First-principles data

crystal & case & theory & remark & result \\
\hline
an isolated pair of neutral Co and Sn atoms & lowest electronic state found, spin-unrestricted & scalar-relativistic CCSD(T) & less sure, as one determinant describes the pair poorly; unlike r2SCAN's & net unpaired electron count at an internuclear distance of 1.2 Å 3 \\
isolated Pd⁰–Hg⁰ atom pair & unrestricted formalism, lowest electronic state obtained & scalar-relativistic r²SCAN & - & net unpaired electron count at an internuclear distance of 2 Å 0.00; net unpaired electron count at an internuclear distance of 2.2 Å 0.00; net unpaired electron count at an internuclear distance of 2.4 Å 0.00 \\
an isolated pair of neutral Rh and Ir atoms & lowest electronic state found, spin-unrestricted & scalar-relativistic ωB97M-V & unlike r2SCAN's & net unpaired electron count at an internuclear distance of 0.45 Å 0.00; net unpaired electron count at an internuclear distance of 1.2 Å 0.00 \\
isolated Si⁰–Os⁰ atom pair & unrestricted formalism, lowest electronic state obtained & scalar-relativistic r²SCAN & spin-contaminated, so the true ground state's may differ & net unpaired electron count at an internuclear distance of 1.3 Å 0.00 \\
isolated Nb⁰–Tl⁰ atom pair & unrestricted formalism, lowest electronic state obtained & scalar-relativistic r²SCAN & - & net unpaired electron count at an internuclear distance of 1.1 Å 2; net unpaired electron count at an internuclear distance of 1.3 Å 4; net unpaired electron count at an internuclear distance of 1.4 Å 4; net unpaired electron count at an internuclear distance of 1.5 Å 4; net unpaired electron count at an internuclear distance of 1.6 Å 4; net unpaired electron count at an internuclear distance of 1.8 Å 4 \\
isolated He⁰–Zn⁰ atom pair & unrestricted formalism, lowest electronic state obtained & scalar-relativistic MP2 & unlike r2SCAN's & net unpaired electron count at an internuclear distance of 0.5 Å 0.00 \\
isolated N⁰–Se⁰ atom pair & unrestricted formalism, lowest electronic state obtained & scalar-relativistic r²SCAN & - & net unpaired electron count at an internuclear distance of 0.125 Å 3; net unpaired electron count at an internuclear distance of 0.15 Å 3; net unpaired electron count at an internuclear distance of 0.2 Å 3; net unpaired electron count at an internuclear distance of 0.25 Å 3; net unpaired electron count at an internuclear distance of 0.3 Å 3; net unpaired electron count at an internuclear distance of 0.35 Å 1 \\
isolated Se⁰–Rh⁰ atom pair & unrestricted formalism, lowest electronic state obtained & scalar-relativistic r²SCAN & - & net unpaired electron count at an internuclear distance of 0.8 Å 1; net unpaired electron count at an internuclear distance of 0.9 Å 1; net unpaired electron count at an internuclear distance of 1 Å 3; net unpaired electron count at an internuclear distance of 1.1 Å 3; net unpaired electron count at an internuclear distance of 1.2 Å 3; net unpaired electron count at an internuclear distance of 1.3 Å 3 \\
isolated I⁰–Cs⁰ atom pair & unrestricted formalism, lowest electronic state obtained & scalar-relativistic MP2 & unlike r2SCAN's & net unpaired electron count at an internuclear distance of 0.8 Å 6; net unpaired electron count at an internuclear distance of 1.6 Å 0.00 \\
isolated As⁰–Tl⁰ atom pair & unrestricted formalism, lowest electronic state obtained & scalar-relativistic r²SCAN & - & net unpaired electron count at an internuclear distance of 0.9 Å 0.00; net unpaired electron count at an internuclear distance of 1 Å 0.00; net unpaired electron count at an internuclear distance of 1.1 Å 0.00; net unpaired electron count at an internuclear distance of 1.2 Å 0.00; net unpaired electron count at an internuclear distance of 1.3 Å 0.00; net unpaired electron count at an internuclear distance of 1.4 Å 0.00 \\
isolated V⁰–Se⁰ atom pair & unrestricted formalism, lowest electronic state obtained & scalar-relativistic LDA & unlike r2SCAN's & net unpaired electron count at an internuclear distance of 1 Å 1; net unpaired electron count at an internuclear distance of 1.1 Å 1; net unpaired electron count at an internuclear distance of 1.2 Å 3 \\
isolated Mo⁰–Tl⁰ atom pair & unrestricted formalism, lowest electronic state obtained & scalar-relativistic r²SCAN & - & net unpaired electron count at an internuclear distance of 0.4 Å 3; net unpaired electron count at an internuclear distance of 0.45 Å 5; net unpaired electron count at an internuclear distance of 0.5 Å 1; net unpaired electron count at an internuclear distance of 0.6 Å 1; net unpaired electron count at an internuclear distance of 0.7 Å 1; net unpaired electron count at an internuclear distance of 0.8 Å 1 \\
isolated Co⁰–Y⁰ atom pair & unrestricted formalism, lowest electronic state obtained & scalar-relativistic r²SCAN & - & net unpaired electron count at an internuclear distance of 1.2 Å 0.00; net unpaired electron count at an internuclear distance of 1.3 Å 0.00; net unpaired electron count at an internuclear distance of 1.5 Å 0.00; net unpaired electron count at an internuclear distance of 1.6 Å 0.00; net unpaired electron count at an internuclear distance of 1.8 Å 0.00; net unpaired electron count at an internuclear distance of 2 Å 0.00 \\
isolated F⁰–Ge⁰ atom pair & unrestricted formalism, lowest electronic state obtained & scalar-relativistic Hartree-Fock & unlike r2SCAN's & net unpaired electron count at an internuclear distance of 0.2 Å 3; net unpaired electron count at an internuclear distance of 0.25 Å 3; net unpaired electron count at an internuclear distance of 0.45 Å 3 \\
isolated P⁰–Rh⁰ atom pair & unrestricted formalism, lowest electronic state obtained & scalar-relativistic Hartree-Fock & unlike r2SCAN's & net unpaired electron count at an internuclear distance of 1.4 Å 2; net unpaired electron count at an internuclear distance of 1.5 Å 2; net unpaired electron count at an internuclear distance of 1.6 Å 2; net unpaired electron count at an internuclear distance of 1.8 Å 4; net unpaired electron count at an internuclear distance of 2 Å 4 \\
isolated Ca⁰–Nb⁰ atom pair & unrestricted formalism, lowest electronic state obtained & scalar-relativistic MP2 & less sure, as one determinant describes the pair poorly; unlike r2SCAN's & net unpaired electron count at an internuclear distance of 2 Å 1 \\
isolated Ba⁰–Lu⁰ atom pair & unrestricted formalism, lowest electronic state obtained & scalar-relativistic PBE0 & unlike r2SCAN's & net unpaired electron count at an internuclear distance of 0.5 Å 3; net unpaired electron count at an internuclear distance of 1.5 Å 3 \\
isolated F⁰–Lu⁰ atom pair & unrestricted formalism, lowest electronic state obtained & scalar-relativistic r²SCAN & - & net unpaired electron count at an internuclear distance of 1.5 Å 0.00; net unpaired electron count at an internuclear distance of 1.6 Å 0.00 \\
isolated Sc⁰–Rb⁰ atom pair & unrestricted formalism, lowest electronic state obtained & scalar-relativistic MP2 & unlike r2SCAN's & net unpaired electron count at an internuclear distance of 0.9 Å 2; net unpaired electron count at an internuclear distance of 1 Å 0.00; net unpaired electron count at an internuclear distance of 1.1 Å 4; net unpaired electron count at an internuclear distance of 1.2 Å 2 \\
isolated Cu⁰–Cd⁰ atom pair & unrestricted formalism, lowest electronic state obtained & scalar-relativistic ωB97M-V & unlike r2SCAN's & net unpaired electron count at an internuclear distance of 0.5 Å 1; net unpaired electron count at an internuclear distance of 0.8 Å 1 \\
isolated Mg⁰–K⁰ atom pair & unrestricted formalism, lowest electronic state obtained & scalar-relativistic r²SCAN & - & net unpaired electron count at an internuclear distance of 1.5 Å 1; net unpaired electron count at an internuclear distance of 1.6 Å 1; net unpaired electron count at an internuclear distance of 1.8 Å 1; net unpaired electron count at an internuclear distance of 2 Å 1; net unpaired electron count at an internuclear distance of 2.2 Å 1; net unpaired electron count at an internuclear distance of 2.4 Å 1 \\
isolated Ne⁰–Te⁰ atom pair & unrestricted formalism, lowest electronic state obtained & scalar-relativistic MP2 & unlike r2SCAN's & net unpaired electron count at an internuclear distance of 0.3 Å 0.00 \\
isolated Mg⁰–Sr⁰ atom pair & unrestricted formalism, lowest electronic state obtained & scalar-relativistic r²SCAN & - & net unpaired electron count at an internuclear distance of 0.5 Å 0.00; net unpaired electron count at an internuclear distance of 0.6 Å 2; net unpaired electron count at an internuclear distance of 1.1 Å 2; net unpaired electron count at an internuclear distance of 1.2 Å 2; net unpaired electron count at an internuclear distance of 1.3 Å 2; net unpaired electron count at an internuclear distance of 1.4 Å 2 \\
isolated F⁰–Tl⁰ atom pair & unrestricted formalism, lowest electronic state obtained & scalar-relativistic r²SCAN & - & net unpaired electron count at an internuclear distance of 1.2 Å 0.00; net unpaired electron count at an internuclear distance of 1.3 Å 0.00; net unpaired electron count at an internuclear distance of 1.4 Å 0.00; net unpaired electron count at an internuclear distance of 1.5 Å 0.00; net unpaired electron count at an internuclear distance of 1.6 Å 0.00; net unpaired electron count at an internuclear distance of 1.8 Å 0.00 \\